Simulation summary

[PBEsol] WRe (space group P4/nmm, tetragonal), (001) facet: WF = 4.4 eV